Computed values

PBE gives Heusler Co2ZrSn (Fm-3m) a magnetic moment per atom of 0.50 Bohr magnetons per atom. In the lab, it shows a saturation moment per atom of 0.378 μB (at 4.2 or 5 K). r2SCAN predicts that K<sub>6</sub>Gd<sub>4</sub>O<sub>9</sub> (P2/m) has a magnetic moment per atom of 0.00 Bohr magnetons per atom. r2SCAN+rVV10 gives Lu4In2Se7 (Cmmm) a magnetic moment per atom of 0.00 Bohr magnetons per atom. r2SCAN+rVV10 gives Sr<sub>2</sub>(O<sub>2</sub>)Cl<sub>2</sub> (C2/m) a magnetic moment per atom of 0.00 Bohr magnetons per atom. r2SCAN gives BaCaPb (Pnma) a magnetic moment per atom of 0.00 Bohr magnetons per atom. r2SCAN gives Sc<sub>2</sub>O<sub>2</sub>Se (P6<sub>3</sub>/mmc) a magnetic moment per atom of 0.00 Bohr magnetons per atom. r2SCAN gives NiIn<sub>2</sub> (P4/mmm) a magnetic moment per atom of 0.00 Bohr magnetons per atom. r2SCAN predicts that YPd<sub>2</sub>P<sub>2</sub> (I4/mmm) has a magnetic moment per atom of 0.00 Bohr magnetons per atom. PBE gives CsRh<sub>2</sub>SbAs (I4mm) a magnetic moment per atom of 0.00 Bohr magnetons per atom. rev-vdW-DF2 predicts that K<sub>2</sub>CuTeCl<sub>2</sub> (P4/nmm) has a magnetic moment per atom of 0.00 Bohr magnetons per atom. r2SCAN predicts that Lu<sub>4</sub>Pd<sub>3</sub> (P-3) has a magnetic moment per atom of 0.00 Bohr magnetons per atom. r2SCAN gives Th<sub>2</sub>SbO<sub>2</sub> (I4/mmm) a magnetic moment per atom of 0.20 Bohr magnetons per atom. r2SCAN predicts that Tm<sub>2</sub>Pd<sub>2</sub>Pb (P4/mbm) (remark: 4f moments left out) has a magnetic moment per atom of 0.00 Bohr magnetons per atom. r2SCAN predicts that B3 CaS has a magnetic moment per atom of 0.00 Bohr magnetons per atom. HSE06 predicts that ZnBeTe<sub>2</sub> (Pna2<sub>1</sub>) has a magnetic moment per atom of 0.00 Bohr magnetons per atom. r2SCAN+rVV10 predicts that Ba<sub>2</sub>Ge (Pnma) has a magnetic moment per atom of 0.00 Bohr magnetons per atom.